Simulation summary

crystal & case & method & remark & result \\
\hline
amorphous In-Ga-Zn oxide (In:Ga:Zn = 5:1:3) & Zn atom (bonded to 4 O; 3.74 Å from the defect) at an O vacancy holding two H (charge 0; as two H on metals; the missing O was bonded to 3 In and 1 Ga; nearest metals Ga at 1.9 Å, In at 2.3 Å, In at 2.3 Å, In at 2.4 Å and In at 3.5 Å) & DFT (r2SCAN) & not checked against measurements; a learned potential made the glass; with the core hole its sign may differ & initial-state Zn 1s core-level shift (CLS) from the mean Zn binding energy in the defect-free film 0.22 eV; initial-state Zn 1s core-level binding energy shift relative to the same atom in the defect-free structure 0.20 eV \\
neutral He atom interacting with a neutral Pd atom in vacuum & zero of energy at infinitely separated atoms, lowest electronic state obtained & scalar-relativistic MP2 & not checked against measurements & interatomic potential at 1.3 Å 2.624 eV; interatomic potential at 1.4 Å 1.424 eV; interatomic potential at 1.5 Å 0.760 eV; interatomic potential at 1.6 Å 0.404 eV; interatomic potential at 1.8 Å 0.127 eV; interatomic potential at 2 Å 0.058 eV \\